We ran DFT-r2SCAN on monoclinic Na2TiTe3O12 (C2/m, No. 12) and found that its average volume per atom is 14.4 Å³ per atom.
We ran r2SCAN+rVV10 on orthorhombic Rb3SI (Pnma, No. 62) and found that its average volume per atom is 42.0 Å³ per atom.
We ran DFT-r2SCAN on hexagonal Ba-Mg-Zn compound BaMg3Zn2 (P6/mmm, No. 191) and found that its average volume per atom is 25.0 Å³ per atom.
We ran r2SCAN+rVV10 on triclinic C11H18N4O2S2 (P-1, No. 2) and found that its average volume per atom is 8.8 Å³ per atom.
We ran DFT-r2SCAN on hexagonal Zr-Cu-Sn compound Zr3Cu4Sn2 (P-62m, No. 189) and found that its average volume per atom is 17.7 Å³ per atom.
We ran DFT-r2SCAN on orthorhombic La-Rh-Bi compound LaRh2Bi (Pnma, No. 62) and found that its average volume per atom is 21.6 Å³ per atom.
We ran DFT-r2SCAN on orthorhombic Pd-Pt-Al compound Pd5PtAl2 (Pbam, No. 55) and found that its average volume per atom is 14.5 Å³ per atom.
We ran r2SCAN+rVV10 on orthorhombic lanthanum rhodium antimonide La5RhSb2 (Pnma, No. 62) and found that its average volume per atom is 30.9 Å³ per atom.
We ran DFT-r2SCAN on tetragonal Mg-Ir-Al compound Mg2Ir2Al (P4/mbm, No. 127) and found that its average volume per atom is 16.7 Å³ per atom.
When monoclinic nickel(II) diselenite (C2/c, No. 15) is calculated with r2SCAN+U+rVV10, the average volume per atom is 13.0 Å³ per atom.
When orthorhombic Mn-Ir compound Mn2Ir (Pnma, No. 62) is calculated with DFT-r2SCAN, the average volume per atom is 14.1 Å³ per atom.
When hexagonal lanthanum copper tin germanide La2Cu2SnGe (P-6m2, No. 187) is calculated with DFT-r2SCAN, the average volume per atom is 23.6 Å³ per atom.